Simulation summary

W at the Si position in 4H-SiC (P63mc, no. 186) (polytype 4H, quasicubic silicon site, charge-neutral with 2 unpaired electrons, averaged over crystal directions) was studied in r2SCAN + T-matrix and Boltzmann transport (remark: this method missed its lab check; leaves out scattering by the defect's spin or reorientation; rough, as it's largely extrapolated to long waves), where its phonon thermal conductivity at 300 K and a defect density of 1 × 10²¹ cm⁻³ equals 38.2 W/m·K.